Relaxed structures from a DFT study of interstitial Be at the As core of the 90° Shockley partial in BAs (F-43m)

They can include metastable forms and reference structures, such as a clean host or a free molecule. Learned potentials proposed many of the starting structures, and made any amorphous part.

The defect in the dipole's cell (As288B288Be, charge -3, net moment 1 μB), relaxed in r2SCAN:
577
Lattice="16.5858 -16.6472 0.0114 18.557 16.6472 -0.0169 0 0 13.5337" pbc="T T T"
As 17.344 -14.212 0.027
B 19.25 -13.495 0.024
As 13.274 -11.482 0.014
As 19.158 -11.423 0.014
B 15.229 -10.757 0.014
B 21.072 -10.696 0.007
As 9.273 -8.716 0.005
As 15.197 -8.674 0.011
As 21.044 -8.642 0.004
B 17.156 -7.972 0.01
As 17.177 -5.895 0.01
B 7.26 -5.18 0.004
B 13.257 -5.19 0.005
B 19.14 -5.199 0.008
B 24.931 -5.244 0.001
As 24.979 -3.197 0.006
As 30.673 -3.232 0.019
As 13.337 -3.099 0.007
As 19.221 -3.126 0.012
B 26.909 -2.569 0.009
B 3.231 -2.431 0.025
B 15.349 -2.423 0.01
B 21.186 -2.433 0.008
As 21.338 -0.357 0.018
As 32.396 -0.392 0.043
As 15.56 -0.345 0.024
B 1.033 0.349 0.049
B 17.541 0.346 0.014
B 23.301 0.32 0.018
As 29.987 2.287 0.025
As 17.772 2.42 0.011
As 23.641 2.385 0.012
As 6.496 2.492 0.004
As 12.056 2.556 0.02
B 25.7 3.042 0.033
B 19.757 3.117 0.012
B 31.929 3.088 0.005
B 13.991 3.179 0.005
As 25.798 5.137 0.003
As 14.07 5.23 0
As 19.873 5.192 0.006
B 27.813 5.792 -0.002
B 16.014 5.904 0.001
B 21.854 5.879 0.008
As 16.052 7.963 0
As 21.897 7.962 0.002
B 17.994 8.659 -0.001
B 23.868 8.652 0.001
As 12.195 10.68 -0.009
As 17.984 10.729 0
As 23.86 10.747 -0.003
B 14.123 11.37 -0.002
B 19.922 11.43 0
As 19.855 13.505 0.005
B 15.974 14.168 0.006
As 27.043 -0.537 0.069
As 3.02 -0.338 0.072
B 30.446 0.233 0.071
B 6.753 0.394 0.075
B 11.598 0.571 0.296
B 9.949 0.567 0.991
As 9.324 2.546 1.522
B 10.28 -5.139 1.645
As 10.305 -3.016 1.587
B 7.364 5.981 1.637
As 14.418 -14.237 1.715
B 16.341 -13.51 1.714
As 16.238 -11.438 1.706
As 22.044 -11.389 1.689
B 12.248 -10.811 1.702
B 18.173 -10.732 1.704
As 12.231 -8.697 1.694
As 18.139 -8.66 1.7
As 23.934 -8.633 1.671
B 8.286 -7.985 1.7
B 14.206 -7.984 1.703
B 20.08 -7.955 1.697
B 25.875 -7.98 1.684
As 8.292 -5.855 1.69
As 14.226 -5.887 1.704
As 20.1 -5.89 1.698
As 25.878 -5.947 1.689
B 27.817 -5.31 1.693
B 16.208 -5.201 1.704
B 22.048 -5.203 1.69
As 27.829 -3.287 1.7
As 4.256 -3.105 1.717
As 16.29 -3.119 1.71
As 22.122 -3.135 1.696
B 29.726 -2.555 1.71
B 24.076 -2.469 1.697
B 6.211 -2.368 1.728
B 12.383 -2.361 1.68
B 18.277 -2.428 1.707
As 29.474 -0.52 1.742
As 18.449 -0.352 1.718
As 24.208 -0.388 1.707
B 20.43 0.341 1.718
B 26.168 0.275 1.708
B 33.294 0.33 1.722
B 14.682 0.361 1.726
As 26.705 2.294 1.698
As 14.886 2.439 1.699
As 20.701 2.412 1.71
As 3.651 2.455 1.708
B 28.863 2.928 1.692
B 16.846 3.124 1.702
B 22.725 3.091 1.722
B 5.524 3.201 1.687
B 11.172 3.312 1.679
As 28.82 5.073 1.689
As 16.954 5.196 1.695
As 22.829 5.174 1.704
As 11.2 5.318 1.684
B 24.833 5.84 1.707
B 13.138 5.941 1.687
B 18.915 5.892 1.696
As 13.159 7.978 1.687
As 18.961 7.966 1.693
As 24.865 7.951 1.695
B 15.094 8.655 1.692
B 20.92 8.664 1.693
As 15.084 10.706 1.695
As 20.914 10.745 1.693
B 17.006 11.415 1.693
B 22.869 11.454 1.692
As 16.943 13.481 1.697
B 18.853 14.195 1.696
As 18.662 16.288 1.712
As 12.721 -0.287 1.765
B 3.99 0.376 1.774
As 6.051 -0.266 1.868
As 9.845 -0.24 3.024
B 8.35 3.287 3.245
B 9.406 -2.305 3.287
As 8.331 5.31 3.307
As 17.343 -14.21 3.408
B 19.25 -13.49 3.407
As 13.285 -11.468 3.394
As 19.156 -11.423 3.396
B 15.237 -10.752 3.396
B 21.074 -10.711 3.388
As 9.276 -8.706 3.389
As 15.203 -8.67 3.393
As 21.043 -8.652 3.386
B 11.246 -7.972 3.381
B 17.16 -7.971 3.392
B 22.974 -7.959 3.37
As 11.256 -5.85 3.365
As 17.182 -5.895 3.392
As 22.984 -5.914 3.381
B 24.923 -5.265 3.378
B 13.249 -5.171 3.396
B 19.143 -5.198 3.39
B 7.312 -5.122 3.393
As 24.956 -3.228 3.388
As 30.659 -3.209 3.404
As 13.305 -3.072 3.406
As 19.229 -3.125 3.392
As 7.305 -2.982 3.389
B 26.886 -2.598 3.385
B 3.214 -2.434 3.402
B 15.332 -2.414 3.405
B 21.193 -2.435 3.392
As 26.897 -0.583 3.374
As 21.372 -0.361 3.403
As 32.373 -0.38 3.404
As 2.997 -0.34 3.421
As 15.531 -0.338 3.445
B 17.527 0.349 3.422
B 23.346 0.287 3.429
B 30.412 0.272 3.384
B 1.029 0.351 3.407
B 11.784 0.394 3.439
As 29.994 2.338 3.378
As 17.772 2.422 3.397
As 23.698 2.352 3.415
As 12.018 2.484 3.368
As 6.474 2.561 3.393
B 25.798 2.993 3.42
B 13.965 3.143 3.387
B 19.757 3.119 3.396
B 31.937 3.103 3.379
As 25.83 5.111 3.404
As 14.056 5.21 3.38
As 19.875 5.196 3.388
B 27.832 5.813 3.383
B 16.005 5.89 3.385
B 21.86 5.887 3.389
B 10.249 5.982 3.367
As 10.252 8.008 3.374
As 16.046 7.953 3.382
As 21.906 7.974 3.384
B 12.197 8.651 3.378
B 17.989 8.654 3.384
B 23.884 8.674 3.382
As 12.193 10.685 3.379
As 17.98 10.724 3.383
As 23.888 10.782 3.379
B 14.117 11.385 3.39
B 19.917 11.427 3.383
As 19.847 13.501 3.385
B 15.965 14.177 3.387
B 6.937 0.565 3.693
B 8.577 0.562 4.4
As 9.189 2.529 4.923
As 10.292 -3.016 5.037
B 7.371 5.967 5.024
As 14.409 -14.236 5.098
B 16.336 -13.514 5.099
As 16.236 -11.44 5.091
As 22.04 -11.382 5.088
B 12.277 -10.769 5.084
B 18.171 -10.735 5.089
As 12.249 -8.674 5.075
As 18.135 -8.664 5.085
As 23.938 -8.638 5.058
B 8.286 -7.985 5.082
B 14.217 -7.971 5.083
B 20.075 -7.963 5.079
B 25.874 -7.968 5.073
As 8.292 -5.86 5.08
As 14.236 -5.883 5.081
As 20.093 -5.901 5.081
As 25.875 -5.936 5.077
B 27.816 -5.292 5.08
B 16.216 -5.199 5.084
B 22.034 -5.218 5.074
B 10.274 -5.139 5.062
As 27.809 -3.262 5.081
As 22.109 -3.161 5.08
As 4.237 -3.123 5.083
As 16.302 -3.122 5.086
B 24.044 -2.508 5.08
B 29.683 -2.505 5.083
B 6.17 -2.373 5.08
B 12.333 -2.355 5.119
B 18.287 -2.427 5.084
As 24.33 -0.482 5.082
As 18.475 -0.352 5.093
As 29.538 -0.41 5.084
B 20.447 0.342 5.085
B 27.555 0.282 5.08
B 33.293 0.332 5.092
B 3.87 0.371 5.123
B 14.559 0.368 5.147
As 26.976 2.317 5.078
As 14.868 2.438 5.089
As 20.707 2.414 5.082
As 3.646 2.461 5.089
B 16.837 3.12 5.083
B 22.727 3.095 5.079
B 28.955 3.055 5.077
B 5.526 3.22 5.089
B 11.124 3.185 5.055
As 28.875 5.143 5.072
As 11.172 5.246 5.056
As 16.95 5.194 5.077
As 22.832 5.176 5.076
B 24.834 5.849 5.073
B 13.117 5.907 5.069
B 18.913 5.89 5.077
As 13.147 7.956 5.068
As 18.96 7.963 5.074
As 24.866 7.955 5.071
B 15.087 8.64 5.072
B 20.918 8.66 5.073
As 15.081 10.695 5.072
As 20.91 10.739 5.072
B 17.004 11.415 5.074
B 22.862 11.443 5.07
As 16.944 13.486 5.075
B 18.859 14.197 5.079
As 18.679 16.292 5.09
As 5.816 -0.287 5.171
As 12.485 -0.262 5.241
As 8.683 -0.267 6.402
As 11.269 -5.872 6.748
B 9.14 -2.334 6.662
B 23.344 0.287 6.735
As 23.697 2.352 6.744
B 25.798 2.993 6.735
B 8.347 3.265 6.657
As 25.83 5.112 6.744
As 8.322 5.295 6.712
B 10.247 5.962 6.745
As 10.251 7.996 6.749
As 17.344 -14.211 6.794
B 19.25 -13.495 6.792
As 13.284 -11.465 6.781
As 19.157 -11.424 6.782
B 15.236 -10.749 6.784
B 21.071 -10.698 6.775
As 9.278 -8.705 6.776
As 15.202 -8.667 6.778
As 21.041 -8.646 6.772
B 11.251 -7.983 6.764
B 17.159 -7.969 6.778
B 22.973 -7.957 6.754
As 17.18 -5.893 6.778
As 22.984 -5.912 6.763
B 24.923 -5.264 6.775
B 7.261 -5.18 6.772
B 13.26 -5.186 6.773
B 19.142 -5.198 6.775
As 24.956 -3.228 6.77
As 30.657 -3.211 6.762
As 7.199 -3.084 6.767
As 13.338 -3.097 6.775
As 19.226 -3.125 6.778
B 26.885 -2.597 6.775
B 3.233 -2.43 6.791
B 15.35 -2.421 6.776
B 21.191 -2.435 6.77
As 26.885 -0.583 6.781
As 21.369 -0.361 6.767
As 32.369 -0.381 6.774
As 3.025 -0.337 6.838
As 15.56 -0.345 6.79
B 17.541 0.346 6.776
B 30.411 0.273 6.785
B 1.043 0.351 6.81
B 6.754 0.394 6.843
As 29.994 2.339 6.779
As 17.772 2.42 6.773
As 6.496 2.492 6.771
As 12.055 2.557 6.787
B 19.755 3.118 6.768
B 31.936 3.104 6.778
B 13.989 3.18 6.772
As 14.069 5.231 6.766
As 19.873 5.193 6.767
B 27.832 5.814 6.759
B 16.012 5.903 6.767
B 21.855 5.881 6.763
As 16.052 7.961 6.764
As 21.898 7.963 6.764
B 12.195 8.645 6.757
B 17.993 8.66 6.765
B 23.869 8.655 6.761
As 12.192 10.681 6.758
As 17.985 10.728 6.764
As 23.861 10.749 6.761
B 14.115 11.383 6.753
B 19.923 11.431 6.765
As 19.857 13.505 6.769
B 15.962 14.177 6.761
B 11.597 0.571 7.063
B 9.949 0.567 7.758
As 9.324 2.546 8.29
As 23.934 -8.633 8.44
B 10.28 -5.139 8.413
As 10.305 -3.016 8.355
B 12.383 -2.361 8.448
As 29.474 -0.52 8.428
B 22.725 3.091 8.438
B 11.172 3.312 8.447
As 22.829 5.174 8.449
B 24.833 5.84 8.442
B 7.364 5.981 8.406
As 24.865 7.951 8.447
As 15.084 10.706 8.448
As 16.943 13.481 8.45
As 14.418 -14.237 8.479
B 16.341 -13.51 8.483
As 16.238 -11.438 8.475
As 22.044 -11.389 8.457
B 12.248 -10.811 8.472
B 18.173 -10.732 8.473
As 12.231 -8.697 8.463
As 18.138 -8.66 8.469
B 8.286 -7.985 8.467
B 14.206 -7.984 8.471
B 20.08 -7.955 8.465
B 25.875 -7.98 8.457
As 8.292 -5.855 8.459
As 14.226 -5.887 8.472
As 20.099 -5.89 8.466
As 25.878 -5.947 8.462
B 27.817 -5.31 8.466
B 16.208 -5.201 8.471
B 22.048 -5.203 8.459
As 27.829 -3.286 8.461
As 4.256 -3.105 8.483
As 16.29 -3.119 8.476
As 22.122 -3.135 8.462
B 29.726 -2.555 8.456
B 24.076 -2.469 8.462
B 6.21 -2.368 8.495
B 18.277 -2.428 8.471
As 18.449 -0.352 8.477
As 24.208 -0.388 8.456
As 12.721 -0.287 8.532
B 20.43 0.341 8.459
B 26.169 0.275 8.451
B 33.295 0.33 8.453
B 3.99 0.375 8.541
B 14.681 0.361 8.492
As 26.706 2.294 8.458
As 14.886 2.439 8.465
As 20.701 2.412 8.454
As 3.651 2.455 8.476
B 28.863 2.928 8.463
B 16.845 3.124 8.466
B 5.524 3.201 8.454
As 28.82 5.074 8.456
As 16.954 5.196 8.459
As 11.2 5.318 8.452
B 13.138 5.941 8.455
B 18.915 5.892 8.459
As 13.159 7.978 8.453
As 18.961 7.966 8.457
B 15.094 8.655 8.452
B 20.92 8.664 8.456
As 20.914 10.745 8.458
B 17.006 11.415 8.453
B 22.869 11.454 8.457
B 18.853 14.195 8.456
As 18.662 16.288 8.461
As 6.051 -0.266 8.636
As 9.844 -0.24 9.792
B 8.35 3.286 10.013
B 11.24 -7.981 10.149
B 22.978 -7.953 10.139
As 11.253 -5.855 10.133
As 22.992 -5.903 10.148
As 30.675 -3.231 10.147
B 9.406 -2.305 10.055
As 27.043 -0.537 10.092
As 32.399 -0.391 10.135
B 30.448 0.232 10.098
B 23.302 0.32 10.146
As 29.987 2.287 10.133
As 23.642 2.384 10.147
As 12.019 2.483 10.135
B 25.701 3.041 10.122
As 25.798 5.136 10.145
As 14.057 5.209 10.146
As 19.875 5.196 10.149
As 8.331 5.31 10.075
B 27.813 5.792 10.145
B 21.859 5.885 10.145
B 10.25 5.981 10.136
As 10.253 8.007 10.143
As 16.046 7.955 10.146
As 21.905 7.973 10.146
B 12.198 8.65 10.146
B 17.989 8.654 10.149
B 23.884 8.67 10.142
As 12.197 10.684 10.146
As 17.979 10.725 10.147
As 23.888 10.78 10.143
B 14.124 11.373 10.144
B 19.916 11.426 10.148
As 19.844 13.501 10.149
B 15.977 14.169 10.143
As 17.343 -14.211 10.175
B 19.25 -13.49 10.175
As 13.275 -11.485 10.162
As 19.157 -11.422 10.164
B 15.23 -10.759 10.166
B 21.076 -10.709 10.156
As 9.271 -8.716 10.159
As 15.198 -8.677 10.161
As 21.046 -8.648 10.154
B 17.157 -7.974 10.16
As 17.179 -5.897 10.16
B 13.246 -5.175 10.163
B 19.141 -5.199 10.157
B 24.931 -5.246 10.152
B 7.311 -5.122 10.16
As 24.979 -3.198 10.153
As 13.304 -3.075 10.173
As 19.224 -3.126 10.159
As 7.304 -2.982 10.157
B 26.909 -2.57 10.151
B 3.212 -2.435 10.167
B 15.33 -2.415 10.172
B 21.189 -2.433 10.154
As 21.341 -0.358 10.151
As 2.992 -0.341 10.186
As 15.531 -0.338 10.211
B 1.019 0.349 10.169
B 17.528 0.348 10.184
B 11.784 0.394 10.207
As 17.773 2.422 10.159
As 6.474 2.561 10.16
B 13.967 3.143 10.153
B 19.759 3.118 10.151
B 31.93 3.086 10.152
B 16.006 5.891 10.15
B 6.936 0.565 10.46
B 8.576 0.561 11.167
As 9.189 2.528 11.69
As 12.227 -8.705 11.842
As 23.941 -8.635 11.825
B 8.282 -7.989 11.849
B 14.204 -7.991 11.85
B 20.078 -7.958 11.846
B 25.877 -7.964 11.84
As 8.29 -5.862 11.847
As 14.227 -5.895 11.848
As 20.097 -5.892 11.848
As 25.883 -5.929 11.844
B 27.823 -5.285 11.846
B 22.044 -5.205 11.841
B 10.272 -5.141 11.829
As 27.834 -3.25 11.847
As 22.111 -3.142 11.847
As 10.291 -3.017 11.804
B 29.743 -2.571 11.85
B 24.062 -2.486 11.847
B 6.168 -2.373 11.847
As 24.149 -0.416 11.849
B 26.056 0.148 11.847
Be 27.889 0.442 11.846
As 26.614 2.326 11.845
As 20.693 2.417 11.849
B 28.911 2.897 11.845
B 16.841 3.12 11.85
B 22.702 3.106 11.846
B 11.125 3.184 11.822
As 28.813 5.057 11.839
As 11.173 5.245 11.822
As 16.952 5.195 11.844
As 22.819 5.185 11.843
B 13.119 5.905 11.836
B 18.916 5.888 11.843
B 24.819 5.856 11.84
B 7.372 5.969 11.791
As 13.149 7.954 11.835
As 18.96 7.963 11.841
As 24.859 7.958 11.838
B 15.089 8.64 11.839
B 20.919 8.657 11.84
As 15.083 10.693 11.839
As 20.909 10.737 11.839
B 17.006 11.413 11.841
B 22.861 11.44 11.836
As 16.945 13.483 11.842
B 18.859 14.195 11.845
As 14.408 -14.247 11.865
B 16.335 -13.518 11.866
As 16.234 -11.444 11.858
As 22.042 -11.38 11.855
B 12.246 -10.823 11.851
B 18.171 -10.735 11.856
As 18.136 -8.663 11.852
B 16.21 -5.206 11.85
As 4.235 -3.125 11.85
As 16.297 -3.126 11.853
B 12.333 -2.356 11.886
B 18.283 -2.429 11.851
As 29.734 -0.525 11.851
As 18.467 -0.353 11.86
As 5.812 -0.288 11.938
B 20.437 0.345 11.852
B 33.282 0.321 11.859
B 3.864 0.371 11.89
B 14.56 0.367 11.914
As 14.87 2.438 11.856
As 3.646 2.461 11.856
B 5.526 3.22 11.856
As 18.673 16.289 11.857
As 12.486 -0.263 12.008
As 8.682 -0.268 13.169
B 9.139 -2.334 13.428
B 8.347 3.265 13.423
B 11.245 -7.992 13.53
B 22.977 -7.95 13.519
As 11.266 -5.877 13.513
As 22.992 -5.902 13.529
As 7.198 -3.085 13.533
As 8.322 5.295 13.478
B 10.248 5.961 13.51
As 10.252 7.995 13.514
B 12.196 8.644 13.523
